Calculated properties

With rev-vdW-DF2, we obtain for cyclo[C(CC)CHCHCHCH] on O-covered Mo(110), θ(O) = 10.7 nm⁻² (in-plane cell area 1.12 nm²) (remark: the layer rearranges into a higher form than its reference, and a lower one may exist; the layer has a lower arrangement that the search missed) an adsorbate net charge from Bader charge analysis of -1.36 e, an adsorption-induced work function change of -0.54 eV and a harmonic ν_max of the adsorbate of 3153 cm^-1.

Calculations on O-site Se in alpha-quartz germanium(IV) oxide with DD-RSH-CAM yield a no-phonon line energy for electron trapping by the defect in charge state +1 of 4.73 eV, a lattice relaxation energy for electron capture by the +1 charge state of 1.03 eV, a mean phonon energy ħω for electron capture at q = +1 of 64 meV, a Huang–Rhys factor S (lower bound, electron capture, q = +1) of 16.0, a classical ΔE_b for nonradiative electron capture at charge +1 of 3.34 eV and a luminescence peak if a centre of charge +1 captures an electron radiatively of 3.70 eV.

With BEEF-vdW on rev-vdW-DF2 geometries, we obtain for an ordered monolayer of the phosphonic acid C6H7O3P (R-PO(OH)2 → RPO3H* + H*, R = phenyl, H* on a surface anion) on bare β-Ga₂O₃(010) (grafting density 1.46 molecules/nm², 1 per simulation cell) (remark: not checked against measurements; the uncoated surface has a lower, rebuilt form; protons moved, so the layer isn't quite the equation's product) a monolayer formation energy per molecule from the uncoated substrate and the vapor (negative values favorable) of -3.91 eV.

Calculations on the reaction AsHC(CH3)3* → AsH* + H* + CH2C(CH3)2(g) (β-hydride elimination; the group's β H atom goes to a surface Ga atom that is two bonds from its site) at a threefold atom at the trench's edge and the dimer atom that it bears (Ga-AsHC(CH3)3 and As-H) on otherwise clean GaAs(001)-β2(2×4) (2.55 nm² cell) with transition-state theory on rev-vdW-DF2//r2SCAN+rVV10 (remark: not checked against measurements; a lower path may exist; the reference surface relaxed to a lower form) yield a log10 of the rate constant in s⁻¹ at 400 °C of -4.6, a log10 of the rate constant in s⁻¹ at 550 °C of -1.3 and a log10 of the rate constant in s⁻¹ at 700 °C of 0.9.

With HSE06 ΔSCF on r2SCAN geometries, we obtain for an In atom (with a share of the trapped electrons; neighbours O at 2.05, 2.08 and 2.14 Å; nearest metal In at 2.78 Å; 5.04 Å from the defect) at interstitial H (charge -1; as a hydroxyl; nearest metals Zn at 2.4 Å, In at 2.5 Å, Zn at 2.8 Å, Zn at 2.8 Å and Zn at 2.9 Å) in non-crystalline In-Zn oxide of metal composition In:Zn = 2:1 (remark: not checked against measurements; a learned potential made the glass; it may ionize in a larger cell; metals trap two of the electrons, and in HSE06 such forms are almost never as stable as charge +1; includes a lasting rearrangement of the glass; without the cell's charged background, about 0.2 eV higher per unit of positive charge) a ΔBE(In 3d) relative to the In mean in the defect-free film of -0.07 eV.

With ωB97M-V/SMD//B3LYP-D4, we obtain for the third intermediate in the aqueous cleavage of the Ta-O bond of TaO(OH)2-OTaO(OH)2 (a cluster model of Ta2O5) by two HF (3 further explicit waters, etchant at 1 mol/L, its parts already together, a path on which the metal first binds the new group; at this point: with the bond whole and a new group other than water on the metal) a Wiberg bond order (WBO) of the tantalum–oxygen bond to the leaving group of 0.46.

With r2SCAN on r2SCAN+rVV10 geometries, we obtain for a C atom (in C6H15InN; bonded to 3 H and In) of the adsorbed product of the step O-H* + InMe2(dmp) → O-InMe(dmp)* + CH4 (dmp = 3-dimethylaminopropyl) on hydroxylated wurtzite ZnO(0001) surface with 5.6 OH per nm² in bridge sites (adsorption density 0.92 nm⁻²) (remark: the slab has an unscreened polarization field; the product may have lower forms) a Q_Bader of C (ground state) of -0.35 e, a net Bader charge of the core-ionized carbon atom, core-hole charge included of -1.17 e and an adsorbate's uptake of Bader electrons in response to core ionisation (overstates the charge transfer) of 0.17.

Calculations on the reaction Al(C2H5)2(Cp)* → Al(C2H5)(Cp)* + C2H5* on Al-terminated Ni2Al3(10-11) with harmonic transition-state theory on r2SCAN+rVV10//rev-vdW-DF2 (remark: the same calculation in rev-vdW-DF2 missed its lab check on barriers; an adsorbate's ring lies on the surface, and has nearly left its metal; no saddle was found on the path) yield a log₁₀ of the forward rate constant k_f (s⁻¹) at 200 °C of 10.0, a log₁₀ of the forward rate constant k_f (s⁻¹) at 300 °C of 10.5, a log₁₀ of the forward rate constant k_f (s⁻¹) at 400 °C of 10.8 and a log10 of the reverse rate constant in s⁻¹ at 300 °C, per site at unit coverages of 6.0.

With r2SCAN on HSE06 geometries, we obtain for Ti on Hf's site next to interstitial H in HfZrO4 (Pc) (polar orthorhombic phase, Hf and Zr in alternate (001) planes, charge -3, spin 1, about C1 symmetry, nucleus: O with 2 Zr at 2.05 to 2.33 Å, 1 H at 2.15 Å, 1 Hf at 2.17 Å and 1 Ti at 2.26 Å, 2.26 Å from the atom with the most spin) (remark: in a test radical the isotropic part was over 25% off the all-electron value) a ¹⁷O Fermi contact term of 0.28 MHz and a ¹⁷O anisotropic HFCC A_aniso (A∥ = A_iso + 2A_aniso) of -0.44 MHz.

With HSE06, we obtain for Cr on La's site in hexagonal La2O3 (P-3m1) (charge -1, spin 2, about C1 symmetry, nucleus: La with 7 O at 2.34 to 2.77 Å, 4.03 Å from the atom with the most spin) (remark: hardly checked against measurements for such a metal; the isotropic part lacks core polarization) a smallest-magnitude principal value of the ¹³⁹La hyperfine tensor of 1.18 MHz, a principal ¹³⁹La hyperfine coupling of second-largest magnitude of 1.39 MHz and an eigenvalue of the ¹³⁹La hyperfine interaction tensor with the largest absolute value of 2.06 MHz.

Calculations on atomic I adsorbed on Rh(111) precovered with 6.0 Cl per nm² (1.01 nm² cell) with rev-vdW-DF2 (remark: this method missed its lab check on clean surfaces) yield a ΔE_ads (negative for stable adsorption) of -2.79 eV and a weakening of adsorption relative to the clean surface (positive if weaker) of 0.61 eV.

Calculations on a defect pair of Al-site Y and the O self-interstitial in α-aluminum(III) oxide (R3̄c) (charge +2, spin 1, about C1 symmetry, nucleus: Y with 8 O at 2.07 to 2.96 Å, part of the defect, 4.21 Å from the atom with the most spin) with DD-PBE0 on HSE06 geometries (remark: the isotropic part lacks core polarization) yield an isotropic part of the ⁸⁹Y hyperfine tensor of -2.69 MHz and an A_dip(⁸⁹Y) (A∥ = A_iso + 2A_dip) of -1.08 MHz.

Calculations on an O atom (bonded to N and Si of the surface) of reacted atomic O (turned into H2NO (with NH2 from the slab, on Si)) on α-cristobalite SiO₂(101) with a surface NH₂ density of 4.9 nm⁻² (adsorption density 0.61 nm⁻²) with r2SCAN ΔSCF on r2SCAN+rVV10 geometries (remark: not checked against measurements; one of several forms of this termination; the surface is metastable, as it has a lower form; other products may be lower) yield an O 1s binding energy shift relative to O bonded to 2 H in gas-phase H₂O of -2.77 eV, an O 1s CLS in the initial-state approximation, relative to O bonded to 2 H in an isolated H₂O molecule of -0.29 eV and a final-state relaxation contribution to the O 1s chemical shift from oxygen bonded to 2 hydrogen atoms in the free H₂O molecule of -2.48 eV.

With ωB97M-V/SMD//B3LYP-D4, we obtain for transition state 3 of OH⁻/N(CH₃)₄⁺ attack on the Ge-Si bond of the SiGe model cluster GeH₂(OH)-SiH₃ in water (3 further explicit waters, etchant at 1 mol/L, its parts already together, associative path; at this point: H transfer) an IAO-derived charge of the germanium center of 1.13 e and an IAO charge on the leaving Si of 0.01 e.

With HSE06, we obtain for Si-site Fe in zincblende SiGe (an ordered alloy, charge -1, spin 5/2, about Td symmetry, nucleus: Ge with 3 Si at 2.39 Å and 1 Fe at 2.43 Å, 2.43 Å from the atom with the most spin, mean of 4 alike) (remark: the ground state is unsure) a net unpaired spin inside the atomic Voronoi polyhedron of 0.099 electrons, a N_s↑ − N_s↓ in the atom's PAW sphere of 0.008 electrons, a p-orbital spin population in the atom's PAW sphere of 0.027 electrons and a d contribution to the site's PAW-sphere spin magnetisation of 0.007 electrons.

With r2SCAN on HSE06 geometries, we obtain for a defect pair of Hf-site Lu and Hf-site Si in monoclinic hafnium(IV) oxide (charge 0, spin 1/2, about C1 symmetry, nucleus: O with 1 Si at 1.74 Å, 1 Hf at 2.24 Å and 1 Lu at 2.85 Å, 2.12 Å from the atom with the most spin) (remark: a lower, rearranged state exists; in a test radical the isotropic part was over 25% off the all-electron value) a ¹⁷O Fermi contact term of -88.5 MHz and a ¹⁷O anisotropic HFCC A_aniso (A∥ = A_iso + 2A_aniso) of -75.1 MHz.

Calculations on an ordered monolayer of the sulfonic acid C6H6O3S (R-SO3H → RSO3* + H*, R = phenyl, H* on a surface anion) on clean rutile SnO₂ (110) surface with BEEF-vdW on rev-vdW-DF2 geometries (remark: not checked against measurements; sensitive to the slab's thickness; a small difference, which magnifies errors) yield a ΔE_rxn per additional molecule for a coverage change from 2.33 to 3.11 nm⁻² (exothermic if negative) of -1.5 eV.

Calculations on gaseous Os(OH)2 (name: dihydroxoosmium) with G0W0@ωB97X-D3(BJ)//ωB97X-D3(BJ) (remark: not checked against measurements; a ground state's spin is unsure) yield an E_B of occupied level 1 (numbered from the HOMO, degenerate levels grouped) of 8.2 eV, an E_B of occupied level 2 (numbered from the HOMO, degenerate levels grouped) of 8.6 eV, an E_B of occupied level 3 (numbered from the HOMO, degenerate levels grouped) of 9.0 eV, an E_B of occupied level 4 (numbered from the HOMO, degenerate levels grouped) of 9.3 eV, an E_B of occupied level 5 (numbered from the HOMO, degenerate levels grouped) of 9.5 eV and an E_B of occupied level 6 (numbered from the HOMO, degenerate levels grouped) of 10.2 eV.

With r2SCAN, we obtain for a Zn atom (bonded to 4 O; 3.62 Å from the defect) at an O vacancy (charge +2; the missing O was bonded to 1 In, 1 Ga and 1 Zn; nearest metals Ga at 2.2 Å, In at 2.5 Å, Zn at 2.6 Å, In at 3.1 Å and Ga at 3.5 Å) in In-Ga-Zn oxide (amorphous, 3:2:1 metal atomic ratio) (remark: not checked against measurements; a learned potential made the glass; without the cell's charged background, about 0.2 eV higher per unit of positive charge; with the core hole its sign may differ) an initial-state Zn 1s core-level binding energy shift relative to the Zn average in the defect-free film of 0.23 eV and a defect-induced initial-state shift in the Zn 1s binding energy of the same atom of -0.03 eV.

With HSE06, we obtain for V_N near the Si₃N₄/GaN interface on the polar faces of GaN (1.5 Å inside the a-Si₃N₄ layer, measured from interface 1 with the Ga-face (0001) of GaN) (remark: one site in one model; a metastable level; the defect moves or rebonds away from this site; this method missed its lab check) an E(+1/0) − E_V, with E_V of GaN of 2.58 eV and an E(0/-1) − E_V, with E_V of GaN of 2.03 eV.

Calculations on a wurtzite-structured Al₀.₆₇Sc₀.₃₃N(0001) thin film with ruthenium (0001) top and bottom electrodes shorted together (8 cation planes thick, ordered alloy with zigzag chains of the rarer cation, hcp Ru strained to fit the film, abrupt single-domain model, with 2/3 N added for each outermost cation at its top interface, polarized toward the top interface, at the interface that the polarization points toward) with r2SCAN+rVV10 (remark: not checked against measurements) yield an out-of-plane separation Δz between the film's outermost cations and the electrode's terminating plane of 3.00 Å, a buckling Δz of the first electrode plane of 0.14 Å, a Bader charge summed over the near half of the electrode, per interface area of 3.30 e/nm², an average net charge on the film's outermost nitrogen atoms from Bader analysis of -1.80 e and a furthest extent of the film's nitrogen beyond its last cation layer towards the electrode of 1.80 Å.

With r2SCAN+rVV10 on rev-vdW-DF2 geometries, we obtain for an ordered monolayer of the carboxylic acid C13H23F3O2 (R-COOH → RCOO* + ½ H2, R = 12,12,12-trifluorododecyl) on bare Al(111) substrate (grafting density 3.63 molecules/nm², 1 per simulation cell) (remark: not checked against measurements; a thicker slab binds a little more weakly) a monolayer formation energy per molecule from the uncoated substrate and the vapor (negative values favorable) of -2.76 eV.

Calculations on the wet-etch step in which aqueous OH⁻ breaks the Si-Ge bond of the SiGe cluster model SiH₂(GeH₃)-GeH₃ (no extra explicit waters, [etchant] = 1 mol/L, by an associative mechanism) with PBE0-D3(BJ)/SMD//B3LYP-D4 (remark: this method missed its lab check; the change with temperature is unreliable; with so few waters the barrier may be far off; ωB97M-V's barriers for Ge and SiGe are far above those from measured etch rates) yield a decadic logarithm of the Eyring–Polanyi rate per bond in s⁻¹ at 80 °C with etchant at 1 mol dm⁻³ of 7.5.

With r2SCAN, we obtain for an added Cl atom in palladium monosilicide (Pnma) (Si-site kick-out, with the displaced Si kept in the cell) (remark: not checked against measurements; a lower pair with a displaced host atom isn't counted) a formation energy above that of the most favorable Cl site, at the Pd-rich extreme where the formation energy of a native defect falls to zero of 2.56 eV, a formation energy above that of the most favorable Cl site, at the Si-rich extreme where the formation energy of a native defect falls to zero of 1.55 eV and an E_f − E_f,min for Cl sites at mid-range chemical potentials of 1.80 eV.